First-principles data

α-Al2O3 [R-3c], La on Al's site next to La on Al's site, charge -1, spin 1/2, about C1 symmetry, nucleus: La with 10 O at 2.18 to 3.04 Å, part of the defect and with the most spin by HSE06 (remark: hardly checked against measurements for such a metal; the orbital term is left out, and may be large; the isotropic part lacks core polarization) => smallest-magnitude principal value of the ¹³⁹La hyperfine tensor 128 MHz, middle eigenvalue of the ¹³⁹La hyperfine interaction tensor (ordered by absolute value) 138 MHz, largest-magnitude principal value of the ¹³⁹La hyperfine tensor 157 MHz